DFT results

We ran SevenNet-l3i5 (machine-learned potential) on KBe2BO3H2 in R32 and found that its bulk modulus is 58 GPa.